First-principles data

## B(11-20)/InGaP2(100) [zincblende (110)] interface
r2SCAN+rVV10 with HSE06 band edges results
valence-band edge of B above that of InGaP2: 0.59 eV
conduction-band edge of B above that of InGaP2: 0.86 eV

## film of ThN(110) on Bi2TeO5(100)
r2SCAN+rVV10 results
shortest interatomic distance across the interface: 2.13 Å
interfacial dipole: -0.84 eV

## CaPb3/3C-SiC(001) interface
r2SCAN with HSE06 band edges results
remark: this method failed its lab check
electron injection barrier: 0.28 eV
hole injection barrier: 1.94 eV

## film of Bi2In4S9(001) on HgF2(110)
r2SCAN+rVV10 results
work of separation: 1.27 J m⁻²
shortest interatomic distance across the interface: 2.12 Å
interfacial dipole: 0.12 eV

## Pt2Ga3 on ZnS(110)
r2SCAN results
interface energy per unit area: 1.00 J m⁻²

## film of Cu3PSe4(110) on AlGaN2(010) [wurtzite (10-10)]
r2SCAN+rVV10 results
work of separation: 0.88 J m⁻²
shortest interatomic distance across the interface: 1.91 Å
interfacial dipole: 0.22 eV

## TiSi2(001) (Cmcm)/rhombohedral MoS2(0001)
r2SCAN+rVV10 with HSE06 band edges results
remark: this method failed a lab check: a barrier's change between two metals on one substrate
electron injection barrier: 0.39 eV
hole injection barrier: 1.02 eV

## ScSi(010)/Cu3NbS4(110)
r2SCAN+rVV10 with HSE06 band edges results
remark: this method failed a lab check: a barrier's change between two metals on one substrate
electron injection barrier: 0.94 eV
hole injection barrier: 1.64 eV

## C49-TiSi2/Si(111) interface, with Al segregated at the interface
r2SCAN with HSE06 band edges results
remark: this method failed its lab check
electron injection barrier: 0.47 eV
hole injection barrier: 0.65 eV

## Cmc21 HfGeTe4(010) on Fm-3m SrO(100)
r2SCAN+rVV10 results
work of separation: 0.26 J m⁻²
shortest interatomic distance across the interface: 2.57 Å
interfacial dipole: 1.06 eV

## Pb3Zr on amorphous ZrO2
r2SCAN with HSE06 band edges results
remark: a learned potential made the glass; doubtful
hole injection barrier: 4.03 eV

## W dopant on the interfacial Ti site of the Ti5Si3(0001)/Si(111) contact, at a coverage of 1.95 × 10¹⁴ atoms cm⁻²
HSE06 results
remark: the contact is strongly strained; an idealized interface; the same calculation in r2SCAN failed its lab check
relative energy (Ti site in the 2nd atomic layer of Ti5Si3 vs. main interface site): 0.00 eV
dopant energy on the Ti sublattice deep inside Ti5Si3, relative to the primary interface site: -0.13 eV

## film of Au(110) on Sb2Se3(100)
r2SCAN+rVV10 results
shortest interatomic distance across the interface: 2.56 Å
interfacial dipole: 0.55 eV

## P-62m CaP(10-10) on F-43m HfPdSn(110)
r2SCAN+rVV10 results
work of separation: 2.18 J m⁻²
shortest interatomic distance across the interface: 2.44 Å
interfacial dipole: -1.85 eV

## GaN covered by a-Al0.5Ho0.5O0.91N0.39
r2SCAN with hybrid band edges results
remark: a learned potential made the glass; 4f levels left out
valence-band edge of GaN above that of Al0.5Ho0.5O0.91N0.39: 0.067 eV

## ZnTe(110)/BaAgP(10-12) interface
r2SCAN+rVV10 with HSE06 band edges results
valence-band edge of ZnTe above that of BaAgP: -0.40 eV
conduction-band edge of ZnTe above that of BaAgP: 0.90 eV